## cesium thallium zinc phosphide (CsTlZn2P2) (P-3m1)
LDA results
C44: 20.69 GPa
isotropic Poisson ratio (VRH): 0.258
longitudinal acoustic velocity (polycrystalline average): 3.763 km/s
vt (polycrystal): 2.150 km/s
ΘD (elastic): 247.0 K

## intermetallic Ta2W3Mo2 (R-3m)
PET-MAD-S 1.6 (machine-learned potential) results
C44: 96.97 GPa
isotropic Poisson ratio (VRH): 0.291
longitudinal acoustic velocity (polycrystalline average): 4.531 km/s
vt (polycrystal): 2.458 km/s
ΘD (elastic): 321.5 K